Calculated properties

- N2O6Sr (Pa-3, cubic): a photodiode's simulation (drift-diffusion, with HSE06's gap and AMSET on r2SCAN's bands) (remark: for evenly absorbed light, since the calculation absorbs none) photodiode bandwidth 0.02 GHz, saturation current density 2.93 A/cm²
- carlfriesite (CaO8Te3): a photodiode's simulation (drift-diffusion, with HSE06's gap and AMSET on r2SCAN's bands) photodiode bandwidth 8.56 GHz, bandwidth-efficiency product 8.56 GHz, saturation current density 1477.7 A/cm², quantum efficiency at 193 nm 100 %
- InN2Sc (Pna21, orthorhombic): a photodiode's simulation (drift-diffusion, with HSE06's gap and AMSET on r2SCAN's bands) photodiode bandwidth 7.50 GHz, bandwidth-efficiency product 7.50 GHz, saturation current density 596.2 A/cm², quantum efficiency at 248 nm 100 %
- alpha-GeS: a photodiode's simulation (drift-diffusion, with HSE06's gap and AMSET on r2SCAN's bands) photodiode bandwidth 5.14 GHz, bandwidth-efficiency product 5.14 GHz, saturation current density 498.2 A/cm², quantum efficiency at 355 nm 100 %